Computed values

[the study of adsorption in HSE06+D4 (starting from r2SCAN's structures)] NiCuZnGa in F-43m, (110) surface: adsorption energy of H by HSE06+D4 = -0.36 eV
[HSEsol] In26AgAs26I in F-43m, cubic: net moment = 0.00 μB per atom
[DFT (r2SCAN)] TiTcSi in Pnma: density = 6.66 g/cm³, energy above competing phases = 156 meV/atom, cohesive energy = 5.95 eV/atom, states at Fermi level = 0.55 per eV per atom
[HSE06 (on a learned potential's structures, which DFT didn't relax again where its forces were small, with any size correction from that potential's own relaxations, and in HSE06's lattice)] LaVO4 (lanthanum orthovanadate) in P21/c, monoclinic (remark: here with no correction for the supercell's size): migration barrier for interstitial Cu along the easiest path, by HSE06 = 1.30 eV
[r2SCAN+rVV10] Zn9Se8Cl2 in Pm, monoclinic: energy of formation = -0.89 eV per atom
[DFT (r2SCAN)] CoSe2 (cobalt diselenide) in P-3m1, trigonal: net moment = 0.00 μB per atom
[DFT (r2SCAN)] AlYB2O6 in C2/c, monoclinic: bulk modulus = 225 GPa
[DFT (r2SCAN)] MoMn2N3 in P63/mmc, hexagonal: largest atomic moment = 3.41 μB, magnetisation = 0.00 T, size of the spin polarisation at Fermi level = 0.00 %, lead of parallel spins over the best other order = -196 meV per magnetic atom
[r2SCAN+rVV10] K4Ge2Te in Fd-3m, cubic: bulk modulus = 12 GPa
[DFT (r2SCAN)] MnN (manganese mononitride) in Cm, monoclinic: net moment = 0.07 μB per atom
[DFT (r2SCAN)] W4Zr3Ca4C8 in C2/m, monoclinic: energy of formation = -0.22 eV per atom
[r2SCAN+rVV10] PdSrO3 in Pnma, orthorhombic: bulk modulus = 91 GPa
[hybrid DFT (HSE06)] TaRuSb in F-43m: volume = 19.2 Å³ per atom
[DFT (r2SCAN)] Fe3Si in Pm-3m: mean energy of a set of vacancies = 1.64 eV
[r2SCAN+rVV10] Ca(OH)2 (hydrated lime) in P-3m1, trigonal: exfoliation energy = 29.2 meV/Å², exfoliation energy without the dispersion term = 18.0 meV/Å²
[DFT (r2SCAN)] BaNi2P4 in Cccm: density = 5.14 g/cm³, cohesive energy = 4.29 eV/atom, states at Fermi level = 0.372 per eV per atom
[DFT (r2SCAN)] Ru2B in P-6m2, hexagonal: volume = 11.3 Å³ per atom
[DFT (r2SCAN)] Ba3SrRu2O9 in P63/mmc, (11-24) surface: surface energy = 1.01 J/m²
[DFT (r2SCAN)] Hf5Sc2CsN8 in R-3m, rhombohedral: density = 9.90 g/cm³, energy above competing phases = 47 meV/atom, cohesive energy = 6.76 eV/atom, states at Fermi level = 0.19 per eV per atom
[r2SCAN+U] Mo8PdCo7Sr16O48 in P-1, triclinic: energy of formation = -2.47 eV per atom
[DFT (r2SCAN)] PtK3O4 in I4/mmm, tetragonal: energy of formation = -1.24 eV per atom
[DFT (r2SCAN)] Hf2MgN3 in Immm, orthorhombic: energy of formation = -1.76 eV per atom
[r2SCAN with the RPA's correction] Pt3Al in Pm-3m, neutral Pt vacancy: energy of a vacancy of Pt with the RPA's correction = 1.85 eV
[r2SCAN+rVV10] RuBa6Sb2 in Fm-3m, cubic: energy of formation = -0.60 eV per atom